Simulation summary

* Ga7AlP3As5 (space group Pm), +1% biaxial strain in the (001) plane: HSE06@PBE theoretical smallest valence-to-conduction band gap at the same k-point 1.650 eV
* monoclinic ordered In0.75Al0.25As (space group Cm, No. 8), -1.5% biaxial strain in the (001) plane, other dimensions held: HSE06@PBE theoretical smallest valence-to-conduction band gap at the same k-point 1.020 eV